Computed values

Crystal; Space group; Theory; Result
cubic Ag3Ga; Pm-3m, no. 221; DFT-LDA; lowest Γ-point phonon frequency excluding acoustic modes (imaginary reported as negative) 93.33 cm^-1
orthorhombic TaMoPtNi; Pmmm, no. 47; DFT (PBEsol); "ν_VRH 0.308; speed of sound (longitudinal, polycrystalline) 5.229 km/s; v_t (polycrystal) 2.753 km/s; θ_D from elastic constants 376.8 K"
VIr7; Fm-3m; SevenNet-0 (machine-learned potential); "speed of sound (longitudinal, polycrystalline) 4.483 km/s; v_t (polycrystal) 1.890 km/s; θ_D from elastic constants 261.4 K"
cubic ordered ScSb0.25As0.75; Pm-3m, no. 221; DFT-LDA; formation energy -1.31 eV per atom